Calculated properties

r2SCAN gives InScTeO6 (space group P321) (partner: Ag(001)) a work of adhesion to Ag(001) by r2SCAN of 1.04 J/m², a wetting ratio with Ag(001) by r2SCAN of 0.52 and an energy of the interface with Ag(001) by r2SCAN of 1.45 J/m².